First-principles data

an isolated pair of neutral As and Br atoms, lowest electronic state found, relative to the separate atoms
functional: scalar-relativistic MP2
remark: not checked against measurements
interaction energy ΔE_int at 0.6 Å: 1053.4 eV
interaction energy ΔE_int at 0.7 Å: 581.7 eV
interaction energy ΔE_int at 0.8 Å: 338.4 eV
interaction energy ΔE_int at 0.9 Å: 208.7 eV
interaction energy ΔE_int at 1 Å: 134.1 eV
interaction energy ΔE_int at 1.1 Å: 87.82 eV